First-principles data

With r2SCAN, we obtain for the neutral v_Sn defect (site 5 of 5) in Sn5C4Ge (Cm) (30-atom host supercell, chemical potentials taken from the elemental phases) (remark: doubtful: it includes the strain energy of another functional's geometry) a formation energy of 4.98 eV.
With PBEsol, we obtain for the neutral As_i defect in In3As2Sb (I-4m2) (30-atom host supercell, chemical potentials taken from the elemental phases) (remark: doubtful) a formation energy of 2.13 eV.